Calculated properties

Q: What does r2SCAN-D4//ωB97X-D3(BJ) give for the gas-phase dissociative ionization e⁻ + RuCp → Ru⁺ + Cp + 2 e⁻ (remark: not checked against measurements; an atom's spin-orbit lowering may be too small)?
A: The minimum energy thermochemically required for the reaction at 0 K is 10.63 eV.

Q: What does RPBE//rev-vdW-DF2 give for SiClN(C(CH3)(NCH3))(CH3) adsorbed on Co/Si-terminated CoSi(100) (remark: the same calculation in rev-vdW-DF2 missed its lab check)?
A: The E_form relative to CH4, NH3, SiH4, HCl and H2 gases is 3.95 eV.